Simulation summary

With r2SCAN+rVV10, we obtain for the band of the antisymmetric N-H stretch of weakly hydrogen-bonded NH2 bonded to Hf and Si (one mode per cell) at the reacting site after the step N-H* + Hf(OMe)4 → N-Hf(OMe)3* + MeOH on β-Si3N4(0001) with 6.0 NH2 and 6.0 NH per nm² (1.5 nm² cell) (remark: such values missed their lab check in r2SCAN+rVV10; the product may have lower forms; rough for a hydrogen-bonded group) a Morse-corrected vibrational frequency of 3434 cm-1.
Calculations on the band of the O-H stretch of hydrogen-bonded OH bonded to Si (one mode per cell) at the reacting site before the step O-H* + O-Hf(NEtMe)3* → (O)2Hf(NEtMe)2* + HNEtMe (earlier: Hf(NEtMe)4 binds at O-H and loses NEtMe as HNEtMe) on amorphous SiO2 with a surface OH density of 4.1 nm⁻² (cell covering 1.5 square nanometres) with r2SCAN+rVV10 (remark: such values missed their lab check in r2SCAN+rVV10; one small patch, and a learned potential made the glass; rough for a hydrogen-bonded group) yield a Morse-corrected vibrational frequency of 2778 cm-1.